DFT results

Formula	System	Functional	Remark	Mean energy of the lowest Zr d level in the conduction band (above the valence band edge) [eV]	Bottom of the lowest Zr d level in the conduction band (above the valence band edge) [eV]	Top of the lowest Zr d level in the conduction band (above the valence band edge) [eV]	Filling of the lowest Zr d level in the conduction band [%]	Share on Zr of the lowest Zr d level in the conduction band [%]
P42/mnm SnO₂ containing 5.7×10²⁰ Zr atoms/cm³ in place of 2.08% of the Sn atoms	periodic dopants in the neutral charge state, lattice vectors of the r2SCAN-relaxed undoped host, spin-orbit effects omitted	LAK on r²SCAN geometries	not checked against measurements	4.64	4.55	4.79	0.0	51